DFT results

Calculations on the reaction Ru(chd)(CO)3* → Ru(chd)(CO)2* + CO* on Ru(10-15) precovered with 5.9 NH per nm² (1.69 nm² cell, chd: 1,3-cyclohexadiene) with r2SCAN+rVV10//rev-vdW-DF2 (remark: the same calculation in rev-vdW-DF2 missed its lab check on clean surfaces' barriers; the layer rearranges into a higher form than its reference, and a lower one may exist; the search may have missed a lower arrangement of the layer; the clean surface was searched harder than the layer; it binds differently on the clean surface) yield a ΔEa,app (covered − clean), with gas-phase reference states of 1.66 eV.